Computed values

- gas-phase reaction CoF → Co + F: PBE0-D3(BJ) Co-F distance to the leaving ligand in the reactant 1.735 Å, total Wiberg-Mayer bond order to the leaving ligand 0.60, relaxed force constant of the bond that breaks 375 N/m, Bader charge on the leaving ligand in the reactant -0.69 e, electronic dissociation energy to unrelaxed fragments 416 kJ/mol